Calculations on Al4PAs3 in No. 25 ((001) in-plane biaxial strain of -2.4%, no out-of-plane cell relaxation) with r2SCAN yield a conduction-band effective mass of 0.30 m_0. With PBEsol, we obtain for GaAlO3 in R3c a conduction-band effective mass of 0.32 m_0.